orthorhombic Sr₂BiF₈ [Immm] | DFT (r2SCAN) | states at the Fermi level per eV per atom of its element (Sr 4d) 0.018 | states at the Fermi level per eV per atom of its element (Bi 6s) 0.84 | states at the Fermi level per eV per atom of its element (Bi 6p) 0.009 | states at the Fermi level per eV per atom of its element (F 2p) 0.24
cubic AgGa₃ [Pm-3m] | DFT (r2SCAN) | absorption of a small sphere in water (400 to 700 nm) 4.8 μm²/μm³ | absorption of a small sphere in water (700 to 1350 nm) 1.4 μm²/μm³
orthorhombic NbRh [Amm2] | DFT (r2SCAN) | net moment 0.0 μB per atom
orthorhombic YAm₄O₉ [Imm2] | DFT (r2SCAN) | volume 14 Å³ per atom
Rb2MnPdBr6 [Fm-3m] | r2SCAN+U+rVV10 | highest NQR line (Br) 125 MHz
orthorhombic BaSrAg₃ [Cmcm] | DFT (r2SCAN) | daylight through a 10 nm film 43 % | width of hyperbolic range 0.00 eV | mean interband ε2 from 800 to 2500 nm 26
orthorhombic Sr₃In₂Ge [Cmcm] | DFT (r2SCAN) | states at the Fermi level per eV per atom of its element (Sr 4d) 0.33 | states at the Fermi level per eV per atom of its element (In 5s) 0.017 | states at the Fermi level per eV per atom of its element (In 5p) 0.54 | states at the Fermi level per eV per atom of its element (Ge 4s) 0.002 | states at the Fermi level per eV per atom of its element (Ge 4p) 0.22
ThPdPH [P-6m2] | DFT (r2SCAN) | calculated band gap 0.0 eV
BaScPd2Ga2 [P-3m1] | DFT (r2SCAN) | plasma frequency 3.72 eV | rms Fermi velocity 4.06 ×10⁵ m/s | resistivity times mean free path 16.1 ×10⁻¹⁶ Ω m² | lowest plasma frequency 2.25 eV | highest plasma frequency 4.27 eV | resistivity times mean free path along best axis 13.0 ×10⁻¹⁶ Ω m²
Cs2Ag3Br5 [C2/m] | r2SCAN+rVV10 | mean Bader charge (Cs) 0.84 e | mean Bader charge (Ag) 0.48 e | mean Bader charge (Br) -0.62 e
ZrCu2Al2 [P4/nmm] | DFT (r2SCAN) | permittivity at 633 nm (ε1) 3.0 | permittivity at 633 nm (ε2) 14
tetragonal Ca₃In₁₂Ga [P4/mmm] | DFT (r2SCAN) | interband ε2 (3 eV) 6.1 | interband ε2 (5 eV) 3.4
tetragonal Ca₂IrPd₃Ge₄ [P-4m2] | DFT (r2SCAN) | width of hyperbolic range 0.00 eV | mean interband ε2 from 800 to 2500 nm 36
monoclinic Rb₃Ba₂RhO₆ [C2/m] | DFT (r2SCAN) | other spins edge below the valence band top 0.30 eV | other spins edge above the conduction band bottom 1.57 eV
orthorhombic Li₂PdPb₂ [Fddd] | DFT (r2SCAN) | resistivity times mean free path along worst axis 18.2 ×10⁻¹⁶ Ω m²
tetragonal La₈Si₅Bi [I-4] | DFT (r2SCAN) | mean Bader basin volume (La) 25.0 Å³ | mean Bader basin volume (Si) 35.6 Å³ | mean Bader basin volume (Bi) 42.0 Å³
CuZnRuO4 [Imma] | DFT (r2SCAN) | log moment slope with log volume 0.47 | hydrostatic bulk modulus 168 GPa
orthorhombic Pd₂Cu₂Ag₃ [Cmmm] | DFT (r2SCAN) | plasma frequency 6.27 eV | rms Fermi velocity 8.68 ×10⁵ m/s | resistivity times mean free path 11.3 ×10⁻¹⁶ Ω m² | lowest plasma frequency 5.73 eV | highest plasma frequency 6.96 eV | resistivity times mean free path along best axis 8.26 ×10⁻¹⁶ Ω m²
monoclinic K₃Na₂NpO₆ [C2/m] | DFT (r2SCAN) | mean Bader charge (K) 0.82 e | mean Bader charge (Na) 0.88 e | mean Bader charge (Np) 2.86 e | mean Bader charge (O) -1.18 e
VFePd4 [P4/mmm] | DFT (r2SCAN) | states at the Fermi level 0.71 per eV per atom
Rb5AuBr4 [I4/mmm] | r2SCAN+rVV10 | energy of formation -1.6 eV per atom
orthorhombic C₈H₉IO₂ [Cmc2₁] | r2SCAN+rVV10 | energy of formation -0.2 eV per atom
monoclinic C₈H₁₆N₂S₄ [P2₁/c] | hybrid DFT (HSE06) | calculated least direct gap 4.32 eV | calculated band gap with spin-orbit coupling 4.27 eV
orthorhombic SbO₂F [Pnna] | DFT (r2SCAN) | mean Bader charge (Sb) 3.06 e | mean Bader charge (O) -1.16 e | mean Bader charge (F) -0.74 e